## BiZr in P4/nmm, (110)-oriented surface, film thickness 11.2 Å
rMS-RPBEl results
remark: doubtful: it includes the strain energy of another functional's geometry
E_surf: 0.7 J/m^2

## potassium hydrosulfide in Pmc2_1, Se_{S} (site 2 of 2), 1 of 8 replaced
DFT-PBEsol results
calculated largest E_g near the Fermi energy: 2.915 eV
calculated ε(lowest unoccupied) − ε(highest occupied): 2.915 eV

## SeTe3TiZr in Pm
r2SCAN+rVV10 results
a-axis lattice constant: 6.606 Å
lattice parameter b: 3.820 Å
lattice parameter c: 6.647 Å
β angle of the conventional unit cell: 90.06 °

## neptunium monotelluride in Fm-3m, (110)-oriented surface, film thickness 8.6 Å
DFT-PBEsol results
⟨d_NN⟩: 3.031 Å
vertical distance between the film's topmost and bottommost nuclei: 7.031 Å
shortest interatomic distance: 2.981 Å

## AlCaIr2Nb in I-4m2, (100)-oriented surface, film thickness 8.3 Å
DFT-r2SCAN results
electronic DOS in a window of about ±0.2 eV centered on the Fermi energy: 0.732 states/eV per atom

## In7N2P2Sb3 in R3m, neutral V_{In} (site 1 of 7), 42-atom host supercell
HISS results
electronic DOS in a window of about ±0.4 eV centered on the Fermi energy: 0.141 states/eV per atom

## MgCdHgS3 in Cm
DFT-PBEsol results
calculated largest E_g near the Fermi energy: 0.979 eV
calculated ε(lowest unoccupied) − ε(highest occupied): 0.979 eV

## MnRh3Ti4 in P4/mmm, (110)-oriented surface, film thickness 8.4 Å
DFT-HSE06 results
work function φ: 4.4 eV